Computed values

compound; system; theory; remark; Bader charge of the reacting Cl atom in the activated complex [e]
Ru(101̄0) with 6.5×10¹⁴ Cl/cm² on its terrace; etch step *RuO2Cl + *Cl → RuO2Cl2(g) (the Ru is an adatom, and takes Cl from the terrace), simulation cell with a 0.92 nm² cross-section parallel to the surface; r2SCAN+rVV10; "r2SCAN+rVV10's magnetism here may be an artefact; the saddle may be that of another motion"; -0.45